Compound & Case & Theory & Remark & ΔE relative to the monoclinic phase [meV per formula unit] \\
\hline
tetragonal (P42/nmc) ZrO₂:Li with Li at a cation-site fraction of 6.25% and compensating V_O at an O-site fraction of 4.69% & zero stress, one Zr₃₀Li₂O₆₁ special quasirandom structure (SQS) & r²SCAN+rVV10 & this method missed its lab check & -8.4 \\